Calculations on Bi on the La site (Bi<sub>La</sub>) in hexagonal lanthanum oxide (charge +1, spin 1/2, about C3v symmetry, nucleus: Bi with 4 O at 2.13 to 2.14 Å, part of the defect, 2.13 Å from the atom with the most spin) with hybrid DFT (HSE06) (remark: this charge is never the stable one; the isotropic part lacks core polarization) yield a ²⁰⁹Bi hyperfine tensor eigenvalue smallest in magnitude of 16533 MHz, a ²⁰⁹Bi hyperfine tensor eigenvalue middle in magnitude of 16533 MHz and a ²⁰⁹Bi A<sub>zz</sub> (principal hyperfine value of largest magnitude) of 17016 MHz.